Calculated properties

crystal & system & method & remark & result \\
\hline
V_O defect in the vicinity of the interface between Al2O3 and the In-terminated (001) surface of InAs & 1.8 Å into the amorphous Al2O3 from interface 2, the lower cation-terminated (001) face of InAs against Al2O3, at a site bonded to 3 Al & HSE06 hybrid DFT & one site in one model & net spin magnetic moment in charge state 0 0.00 Bohr magnetons; shortest Al-Al distance across the vacancy in charge state 0 2.52 angstrom \\
O on C's site with added H near the interface of nitrided SiO2 on the polar faces of 4H-SiC & 3.3 Å into the 4H-SiC from interface 1, the Si face, (0001), of 4H-SiC against nitrided SiO2 & HSE06 hybrid DFT & one site in one model & net spin magnetic moment in charge state 0 1 Bohr magnetons; highest Hirshfeld atomic spin density, on Si, q = 0 0.27 Bohr magnetons \\